Simulation summary

crystal; case; theory; DOS within ~0.2 eV of EF [states/eV per atom]; spin polarization around the Fermi energy [%]; maximum atom-resolved spin moment [μ_B]
Li2VO2F; film, in (100) orientation,, around 9 Å in thickness, indices relative to the ordered structure's axes, outermost V exchanged for Ni; DFT (LDA); 0.369; -8.74; 1.034